Compound & System & Method & Spin polarization near the Fermi level [%] & net magnetic moment of the simulation cell (spin only) [μ_B] & Largest on-site spin moment [μ_B] \\
\hline
CsCl-type VRu & Mn on the vanadium site (Mn_V), 12.5% Mn & r²SCAN+rVV10 & 53.16 & 8.289 & 3.836 \\